First-principles data

Compound  Space group  Case  Functional  Remark  Result
bare (0001) surface of α-Al₂O₃  -  C atom (in C5HF6O2; bonded to O and 2 C; one of 2 alike) of reacted hexafluoroacetylacetone (enol) (split into C5HF6O2 (on Al) and H (on O)), areal coverage of 0.73 per square nanometer  r2SCAN on r2SCAN+rVV10 geometries  other products may be lower  range (max − min) of C 1s shifts over like atoms in the initial-state approximation 0.08 eV
the reaction Si2H6* → SiH3SiH2* + H* on Mo(111)  -  -  rev-vdW-DF2  it probably has a faster way to split  stretched Si-H bond length in the TS geometry (bond breaking) 2.26 angstrom; modulus of the imaginary harmonic frequency of the transition structure on a rigid slab 292 cm⁻¹; q_ads(TS), net Bader charge -0.83 e; zero-point energy contribution to the forward activation barrier -0.04 eV
reaction H₂* + F* → HF* + H* on Al/Ir-terminated IrAl(110)  -  -  r2SCAN+rVV10//rev-vdW-DF2  not checked against measurements  ΔrE for separately adsorbed species -0.40 eV
CH₃C(CH₃)NCCH₂* → CH₃C(CH₃)NC* + CH₂* on Ni/Si-terminated NiSi(111)  -  -  optB88-vdW//rev-vdW-DF2  not checked against measurements  ΔrE for separately adsorbed species -0.24 eV
fluorine-on-oxygen substitutional defect in amorphous indium-gallium-zinc oxide (In:Ga:Zn molar ratio of 2:1:1)  -  O site with In nearest neighbors at 2.10, 2.17, 2.19 and 2.38 Å before doping, EC − EF = 0, energies referred to ½F₂ and ½O₂  HSE06 (relaxed in HSE06)  a learned potential made the glass; not checked against measurements; one site in one model  defect formation energy E^f[X^q] for q = +1 -0.63 eV
amorphous InGaZnO₄ with 6.9 OH groups/nm²  -  surface Ga atom (bonded to 5 O; 4.4 Å below the adsorbate-free surface's top heavy atom) beside intact adsorbed SiHCl3, areal coverage of 0.86 per square nanometer  HSE06 ΔSCF on r2SCAN+rVV10 geometries  its lab check passed, but had no case like this; one small patch, and a learned potential made the glass; the surface is metastable, as it has a lower form; its calibration, in a metal, may not carry over; at best metastable, as a reacted form is lower; a bond of the surface opens  Ga 2p3/2 XPS peak position on a binding-energy scale zeroed at the adsorbate-free surface's vacuum level and calibrated with one measured line 1121.98 eV
O in place of one Co atom 0.2 Å below the Al/Co-terminated CoAl(110) surface  -  O relaxes off the site  BEEF-vdW on rescaled rev-vdW-DF2 geometries  the same calculation in rev-vdW-DF2 missed its lab check on pure metals; metastable, as the impurity lies lower away from the site  E_f(O_Co) referenced to H₂O(g) − H₂(g) and to FM bulk Co -0.07 eV; seg. energy (ref. like site at depth 4.1 Å, negative favors this site) -2.04 eV
4H-SiC  P63mc  As on Si's site next to a vacancy of C, 4H polytype, charge 0, spin 1/2, on the hexagonal site of Si and the quasi-cubic site of C, about Cs symmetry, nucleus: Si with 4 C at 1.88 to 1.90 Å, 3.06 Å from the atom with the most spin, mean of 2 alike  hybrid DFT (HSE06)  the isotropic part lacks core polarization  ²⁹Si A-tensor principal component of least magnitude -25.3 MHz; intermediate-magnitude principal value of the ²⁹Si hyperfine tensor -25.4 MHz; ²⁹Si HF tensor principal value Aii (largest in magnitude) -33.9 MHz
antiparallel vdW heterojunction of 1L SnSe₂ on 1L HfSe₂ during interlayer slip from AbC-AcB to AbC-BaC  -  site order bottom to top, uppercase = anion, coherently strained layers  rev-vdW-DF2  not checked against measurements  in-plane lattice parameter a 3.783 angstrom; change in the vacuum-to-vacuum electric potential difference, top minus bottom -111.7 mV; switchable P_2D (half the absolute change in vertical dipole per area) 0.495 pC/m
HfCp2Me2 adsorbed on bare Cu2O(111)  -  coverage 0.81 per nm², reacted: split into HfC11H13 (on Cu and O) and CH3 (on Cu), 1 Hf-C bond opened  ωB97M-V//r2SCAN+rVV10  not checked against measurements; the surface is metastable, as it has a lower form; other products may be lower  ΔE_ads, reactive, from the gas phase (exothermic < 0) -3.02 eV
Pca2_1 ZrO₂ (111) slab in vacuum (2 cation layers)  -  bulk polarization along c, 1×2 supercell, transfer of 1 O²⁻ per 92 Å² cell to the positive termination from the negative one, polarity assigned as cleaved  r2SCAN+rVV10  not checked against measurements; the film left that phase as it relaxed, and what it became depends on the search  expansion (+) or contraction (−) of the 1–2 cation layer spacing relative to bulk (numbering starts at the face the polarization points toward) 0.6 %
reaction Ru(acac)3* → Ru(CH3C(O)CHC(CH2)O)(acac)2* + H* on Ru(0001) precovered with 3.8 NH per nm²  -  1.59 nm² cell, acac: acetylacetonate  harmonic transition-state theory on r2SCAN+rVV10//rev-vdW-DF2  the same calculation in rev-vdW-DF2 missed its lab check on clean surfaces' barriers; any barrier to entering the layer is left out; may be too fast, as any rise to the separated fragments isn't counted  log10 of the unblocked reaction probability per gas-surface encounter at 300 °C (no blocking by the layer) 0.0
gaseous GeEt3Cl  -  name: chlorotriethylgermane  binary-encounter-Bethe (BEB) theory on Hartree-Fock orbitals with an ωB97M-V threshold  not checked against measurements  total electron-impact ionization cross section at 70 eV 23.0 Å²; total electron-impact ionization cross section at 100 eV 22.2 Å²; total electron-impact ionization cross section at 200 eV 17.3 Å²; total electron-impact ionization cross section at 500 eV 9.98 Å²; total electron-impact ionization cross section at 1000 eV 6.01 Å²
methylated a-SiO₂ (SiOCH model) with 2.8 Si-CH₃ and 1.4 OH per nm²  -  reaction O-H* + Ta(NtBu)(NMe2)3 → O-Ta(NHtBu)(NMe2)3* (Ta(NtBu)(NMe2)3 = (tert-butylimido)tris(dimethylamido)tantalum), in-plane cell area 1.45 nm²  rev-vdW-DF2//r2SCAN+rVV10  r2SCAN+rVV10 missed its lab check on barriers; one patch of a glass that a learned potential made; the slab may have a lower form  surface reaction barrier starting from the adsorbed state 0.18 eV; ETS relative to the separated reactants -0.72 eV
dissociation of gaseous GeO₂⁺ into GeO and O⁺  -  -  ωB97M-V//ωB97X-D3(BJ)  not checked against measurements  dissociation energy at 0 K 4.69 eV
oxidation by aqueous peracetic acid (PAA) of the Ge–Ge bond in germanium modeled as a GeH(GeH₃)₂–GeH₃ cluster  -  microsolvated by 3 additional waters, 1 mol/L etchant, concerted oxidation  r2SCAN-D4/SMD//B3LYP-D4  this method missed its lab check  Gibbs free energy of the reactant complex relative to the separated reactants at 25 °C 25.3 kJ/mol; Gibbs energy of the transition state relative to the separated reactants (2 Ge-O bonds form, Ge-Ge breaks and O-O breaks, 25 °C) 90.3 kJ/mol; ΔG(separated reactants → product complex) at 25 °C -313.3 kJ/mol
rutile tin dioxide  P4₂/mnm  vacancy–H defect pair (V_Sn–Hᵢ), charge -2, spin 1/2, about C1 symmetry, nucleus: Sn with 6 O at 1.94 to 2.13 Å, 2.1 Å from the atom with the most spin  hybrid DFT (HSE06)  the isotropic part lacks core polarization  tin-119 hyperfine tensor eigenvalue with the smallest absolute value 149 MHz; intermediate-magnitude principal component of the tin-119 hyperfine interaction 151 MHz; largest-magnitude principal value of the ¹¹⁹Sn hyperfine tensor 168 MHz
hafnium nitride (HfN)  Fm3̄m  (100) surface, Hf site 0.19 Å under the highest surface atom, optimized 1×1 slab, 15.8 Å thick, cut between layers with spacing d = 2.26 Å, Hf + N termination at both top and bottom  DFT (r2SCAN)  -  z − z_bulk (z along the outward surface normal) -0.12 angstrom; lateral atomic relaxation from the bulk-truncated position 0.00 angstrom; QTAIM atomic charge 2.00 e; minimum Hf-N distance 2.128 angstrom
cubic indium phosphide  F4̄3m  Ru-for-In substitution (RuIn), net charge +1 per defect, number density 1 x 10^20/cm^3, scattering by free charge carriers excluded  HSE06 (partly with r2SCAN force constants) + T-matrix and Boltzmann transport  the same calculation in r2SCAN missed its lab check on dopants that give free carriers; the defect's scattering is probably a little low; from a small supercell, whose images affect the defect strongly  κ_lat at 300 K with boundary scattering (L = 20 nm) 4.04 W m-1 K-1; κ_lat at 300 K with boundary scattering (L = 100 nm) 9.42 W m-1 K-1; κ_lat at 300 K with boundary scattering (L = 1000 nm) 21.5 W m-1 K-1
amorphous In-Ga-Zn-O (In:Ga:Zn = 1:3:6)  -  O atom (bonded to 1 In, 1 Ga and 2 Zn; 3.58 Å from the defect) at interstitial H (charge -1; as a hydroxyl; nearest metals Zn at 2.3 Å, Zn at 2.4 Å, Ga at 2.4 Å, Zn at 2.7 Å and Zn at 2.9 Å)  DFT (r2SCAN)  such values missed their lab check; a learned potential made the glass; metals trap two of the electrons, and in HSE06 such forms are almost never as stable as charge +1  C_Q(¹⁷O) -1.12 MHz; asymmetry parameter of the nuclear quadrupole interaction 0.73
gas-phase dissociation SiCl(NMe2)2 → SiCl(NMe2) + NMe2  -  -  ωB97M-V//ωB97X-D3(BJ)  not checked against measurements  bond strength (BDE, 0 K) 1.79 eV
O segregant at the Ti-terminated Ru(0001)/TiN(111) coincidence interface  -  minimum-energy site, areal solute density 1/1.01 nm⁻², commensurate 16:13 surface cells, θ = 13.9°, ε(TiN) = 0.3%, 0.3%  DFT (r2SCAN)  an idealized interface, with no sites tried inside the TiN  nearest Ti neighbor distance of the O solute 2.02 angstrom; nearest Ru neighbor distance of the O solute 2.21 angstrom; nearest N neighbor distance of the O solute 2.70 angstrom; net atomic charge of the O solute (Bader) -1.24 e; atomic volume of the O solute (Voronoi) 9.8 Å^3
the second transition state in the aqueous cleavage of the Ga-P bond of Ga(OH)2(H2O)-PH2 (a cluster model of GaP) by OH⁻  -  3 further explicit waters, etchant at 1 mol/L, hydrolysis; at this point: H transfer  B3LYP-D4/C-PCM  -  d(Ga–P) for the bond to the leaving group 3.979 angstrom; magnitude of the imaginary frequency ν‡ 886 cm⁻¹
the gas-phase ion-pair formation e⁻ + 4-NCC6H4NH2 → C7H5N2⁺ (SMILES N#Cc1ccc([NH])cc1) + H⁻ + e⁻  -  parent molecule: 4-aminobenzonitrile  CCSD(T)//ωB97X-D3(BJ)  not checked against measurements  thermodynamic threshold energy at 0 K 11.77 eV